Computed values

interstitial oxygen near the interface between amorphous Al2O3 and monolayer MoS2, interface 1, 2.1 Å into a-Al2O3, bonds to 1 Al + 1 O (q = +2) and to 2 Al + 1 H (q = -2)
functional: HISS
remark: one site in one model; one charge is only metastable; the glass itself may hold the carrier; its depth differs with its charge; the same calculation in HSE06 missed its lab check
+1/0 transition energy above the valence-band top of single-layer MoS2: -0.04 eV